Computed values

Task: estimate the r2SCAN+D3(BJ) result for orthorhombic titanium(III) oxide chloride (Pmmn, #59) ((001) biaxial strain, ε_∥ = +3%, ε_⊥ = 0) (remark: doubtful).
Answer: energy relative to the unstrained structure 20.58 meV per atom and direction-averaged in-plane stress σ_ip (positive for tension) 5.392 GPa

Q: What does r²SCAN give for tetragonal Al7CuRu8 (I4/mmm, #139) ((001) biaxial strain, ε_∥ = +1.5%, ε_⊥ = 0) (remark: doubtful)?
A: The energy relative to the unstrained structure is 8.975 meV per atom.

Q: What does PET-MAD-S 1.6 (machine-learned potential) give for CoNi3Si8 (Pmmm) (+2% biaxial strain in the (001) plane, other dimensions held)?
A: The energy relative to the unstrained structure is 10.51 meV per atom and the direction-averaged in-plane stress σ_ip (positive for tension) is 6.068 GPa.

Task: estimate the MACE-MPA-0 (machine-learned potential) result for orthorhombic TaTiSiGe (Pmmm, #47) ((010)-plane biaxial strain: -3%).
Answer: energy relative to the unstrained structure 38.18 meV per atom and direction-averaged in-plane stress σ_ip (positive for tension) -13.78 GPa

Q: What does GGA-PBE give for tetragonal WLa2O6 (I-42m, #121) ((001) biaxial strain, ε_∥ = +2%, ε_⊥ = 0)?
A: The energy relative to the unstrained structure is 8.618 meV per atom and the direction-averaged in-plane stress σ_ip (positive for tension) is 3.866 GPa.

Task: estimate the MACE-MPA-0 (machine-learned potential) result for Cu2OSe (P-4m2) (+4.5% shear strain between [100] and [001]).
Answer: energy relative to the unstrained structure 0.331 meV per atom and shear stress 0.152 GPa

Q: What does CHGNet 0.3.0 (machine-learned potential) give for cubic SnTiMg4O8 (F-43m, #216) ([110]–[001] shear strain: +3%)?
A: The energy relative to the unstrained structure is 1.682 meV per atom and the shear stress is 1.623 GPa.

Q: What does PET-OMat-S (machine-learned potential) give for orthorhombic TiLa2O5 (under uniaxial strain of -3% in the [100] direction)?
A: The energy relative to the unstrained structure is 4.665 meV per atom and the uniaxial stress (tension positive) is -3.027 GPa.

Q: What does PET-MAD-S 1.6 (machine-learned potential) give for tetragonal SnTiBa2O6 (P4/mmm, #123) (under uniaxial strain of +2% in the [001] direction)?
A: The energy relative to the unstrained structure is 4.002 meV per atom and the uniaxial stress (tension positive) is 4.614 GPa.

Q: What does GGA-PBEsol give for thortveitite-type Mg2As2O7 (C2/m) (+2% biaxial strain in the (001) plane)?
A: The energy relative to the unstrained structure is 3.864 meV per atom and the direction-averaged in-plane stress σ_ip (positive for tension) is 2.489 GPa.

Task: estimate the DFT-LDA result for H4NF phase I ((0001) biaxial strain, ε_∥ = +1%, ε_⊥ = 0).
Answer: energy relative to the unstrained structure 0.469 meV per atom and direction-averaged in-plane stress σ_ip (positive for tension) 0.800 GPa

Task: estimate the SevenNet-0+D3(BJ) (machine-learned potential) result for trigonal Mo2W2Se7Te (P3m1, #156) ((0001)-plane biaxial strain: +3%).
Answer: energy relative to the unstrained structure 23.26 meV per atom and direction-averaged in-plane stress σ_ip (positive for tension) 5.775 GPa

Task: estimate the PET-OMat-S (machine-learned potential) result for Pt5Al3 (Pbam) (+1.2% biaxial strain in the (001) plane).
Answer: energy relative to the unstrained structure 2.734 meV per atom and direction-averaged in-plane stress σ_ip (positive for tension) 2.447 GPa

Q: What does PET-OMAD-S+D3(BJ) (machine-learned potential) give for ZnP2O6 (Cc) (-1% biaxial strain in the (001) plane)?
A: The energy relative to the unstrained structure is 0.452 meV per atom and the direction-averaged in-plane stress σ_ip (positive for tension) is -0.746 GPa.

Q: What does PET-OMat-S+D3(BJ) (machine-learned potential) give for monoclinic Al2Ga3InN6 (Cm, #8) ((001)-plane biaxial strain: -1%)?
A: The energy relative to the unstrained structure is 2.367 meV per atom and the direction-averaged in-plane stress σ_ip (positive for tension) is -3.280 GPa.

Task: estimate the MACE-MPA-0 (machine-learned potential) result for orthorhombic HgCdPCl (Pmm2, #25) ((010)-plane biaxial strain: -1.2%).
Answer: energy relative to the unstrained structure 1.432 meV per atom and direction-averaged in-plane stress σ_ip (positive for tension) -0.670 GPa

Q: What does SevenNet-l3i5 (machine-learned potential) give for monoclinic GaZn2Li2Sb (Pm, #6) ((001)-plane biaxial strain: -3.6%)?
A: The energy relative to the unstrained structure is 12.33 meV per atom and the direction-averaged in-plane stress σ_ip (positive for tension) is -3.000 GPa.

Q: What does GGA-PBE give for orthorhombic AlInCdO4 (Imma, #74) ((001)-plane biaxial strain: -2.4%)?
A: The energy relative to the unstrained structure is 7.635 meV per atom and the direction-averaged in-plane stress σ_ip (positive for tension) is -3.979 GPa.

Task: estimate the GGA-PBE result for CuAu-type GaInAs2 ((001)-plane biaxial strain: -0.75%).
Answer: energy relative to the unstrained structure 0.897 meV per atom and direction-averaged in-plane stress σ_ip (positive for tension) -0.648 GPa

Q: What does GGA-PBE give for orthorhombic LaBCO (under uniaxial strain of -3% in the [001] direction)?
A: The energy relative to the unstrained structure is 5.360 meV per atom and the uniaxial stress (tension positive) is -4.006 GPa.

Task: estimate the rigid-ion Morse (force field) result for orthorhombic Zn2MgO3 (Imm2, #44) ((001) biaxial strain, ε_∥ = +1.6%, ε_⊥ = 0).
Answer: energy relative to the unstrained structure 5.252 meV per atom and direction-averaged in-plane stress σ_ip (positive for tension) 4.282 GPa

Q: What does PET-MAD-S 1.6 (machine-learned potential) give for tellurium-I ((0001) biaxial strain, ε_∥ = +1%, ε_⊥ = 0)?
A: The energy relative to the unstrained structure is 0.666 meV per atom and the direction-averaged in-plane stress σ_ip (positive for tension) is 0.285 GPa.

Q: What does PET-OMAD-S+D3(BJ) (machine-learned potential) give for MgZn3O4 (P3m1) (-1.2% biaxial strain in the (0001) plane)?
A: The energy relative to the unstrained structure is 2.268 meV per atom and the direction-averaged in-plane stress σ_ip (positive for tension) is -2.615 GPa.

Task: estimate the r2SCAN+SOC result for cubic NaTaO3 (Pm-3m) (+3% shear strain between [110] and [001]).
Answer: energy relative to the unstrained structure 2.946 meV per atom and shear stress 2.570 GPa